1. Nb3AsN in Pm-3m: GGA-PBEsol (remark: without LO-TO splitting) highest-frequency Γ mode without LO–TO splitting 653 cm-1
2. SnSi2 in I41/amd: r²SCAN calculated band gap 0.2 eV
3. CaCdC2N4 in R-3m, 1 + 1 superlattice: HSE calculated band gap 4.2 eV
4. BaSr3O4 in Pm-3m, (001)-plane biaxial strain: +2%, cell clamped out of plane: LDA+SOC min. optical phonon freq. at Γ (imag. as negative) 40.66 cm-1
5. In5AsSb4 in I-4m2: r²SCAN cell volume per atom 34 Å³ per atom
6. Cs2LiAgThO4 in Cm: mTASK calculated E_g (direct) 4.447 eV
7. distrontium cuprate in Immm, (001)-plane biaxial strain: +2.4%, cell clamped out of plane: PBEsol+DMFT largest paramagnetic-state d-shell local moment at long times 0.118 μB, instantaneous d-shell moment (maximum over sites) 0.752 μB, quasiparticle mass enhancement factor m*/m_b 1.516
8. K2Li2SeTe in P4mm: HSE calculated E_g (direct) 3.241 eV
9. CdHg3STe3 in Amm2, (001)-plane biaxial strain: +0.8%: r²SCAN cell length a 4.561 angstrom, cell length b 9.142 angstrom, c-axis lattice parameter 12.67 angstrom, ρ_calc 7.098 g/cm³, mean NN distance 2.712 angstrom, shortest center-to-vertex distance in the S coordination polyhedron 2.623 angstrom
10. Li2ZnBrCl3 in Cm: SG4 bulk modulus B 15 GPa
11. CuRh2Al4 in Cmmm: PET-OMat-S (machine-learned potential) bulk modulus B 142 GPa
12. SnCdS2 in Pmmm: r2SCAN+rVV10 cell volume per atom 22 Å³ per atom
13. FeIr2Mg3 in P4/mmm: GGA-PBEsol (remark: not the ground state) density of states N(E) averaged over approximately E_F ± 0.2 eV 0.634 states/eV per atom, spin polarisation in the vicinity of the Fermi level -57.65 %, shear modulus (VRH average) 57.01 GPa, modulus of elasticity (Hill average) 148.0 GPa, elastic constant C11 148.7 GPa, elastic constant C12 115.6 GPa
14. LaCuSi2 in R-3m: PET-OMAD-S (machine-learned potential) (remark: without LO-TO splitting) highest-frequency Γ mode without LO–TO splitting 284 cm-1
15. BaMoO4 in P21/m: r²SCAN hole effective mass m_h* harmonically averaged over directions 3.079 m_e
16. BaLaNi2P2 in P-3m1: AM05 density of states N(E) averaged over approximately E_F ± 0.2 eV 0.433 states/eV per atom
17. Mn2HgSeTe2 in Cm: AM05 (remark: not the ground state) max. atomic spin moment m_s 4.314 μB
18. NaYIn2Br6 in R3, [0001], [11-20] shear strain component = +5.4%: r²SCAN min. optical phonon freq. at Γ (imag. as negative) 22.98 cm-1, mean clamped-ion dielectric constant 3.711, polarization-averaged long-wavelength refractive index 1.926
19. Cu3Au3Ga2 in Fmmm: r²SCAN (remark: doubtful) cell length b 7.977 angstrom, c-axis lattice parameter 8.000 angstrom
20. ZnAsS3 in C2/m, (001)-plane biaxial strain: +0.5%: PET-MAD-S 1.6+D3(BJ) (machine-learned potential) strain energy 0.474 meV atom⁻¹, mean in-plane normal stress in the tension-positive convention 0.729 GPa
21. BAl2N3 in Cc, -2% biaxial strain in the (100) plane: r2SCAN+D4 calculated band gap 3.5 eV
22. La2NiAg in R3m: r²SCAN density of states N(E) averaged over approximately E_F ± 0.2 eV 0.806 states/eV per atom, Fermi-surface average of v_F 3.068 10⁵ m/s
23. Zr6RhNi in Pm-3, cell parameters taken from Nb6RhNi: r²SCAN density of states N(E) averaged over approximately E_F ± 0.2 eV 0.955 states/eV per atom
24. SrMgSn2Al in I-4m2: GGA-PBEsol resistivity ρ at 300 K 33 uOhm cm
25. Ti2S2SeTe in P3m1: r2SCAN+rVV10+SOC E_form -1.3 eV per atom
26. SnPb3S8 in R-3: r²SCAN E_form -0.4 eV per atom
27. Co2GeS4 in I-42m, cell parameters taken from Mn2GeS4: r²SCAN (remark: doubtful: it relaxed to a cell whose proportions differ from the given one's by over 8%) magnetic moment per atom 0.0 Bohr magnetons per atom
28. In3Al2As3Sb2 in R3m, (10-10)-plane biaxial strain: +3%, cell clamped out of plane: HSE calculated band gap 0.0 eV
29. PbTi4O9 in C2, cell parameters taken from PbGe4O9: HSE calculated band gap 4.3 eV
30. RuAl2 in I4/mmm: GGA-PBEsol bulk modulus B 179 GPa
31. AgCuGa2 in Pmm2: r²SCAN ρ_calc 8.417 g/cm³, mean NN distance 2.680 angstrom, cell length a 2.771 angstrom, cell length b 4.747 angstrom, c-axis lattice parameter 4.663 angstrom, avg. NN distance at the Ga site (12 neighbors) 2.793 angstrom
32. Ga5P2As3 in Cm, under 6 GPa: MACE-MPA-0 (machine-learned potential) min. optical phonon freq. at Γ (imag. as negative) 70.99 cm-1